{"formula": "MnFeAlAs", "sg": "P21", "xc": "DFT-LDA", "theoretical band-gap energy [eV]": 0.00}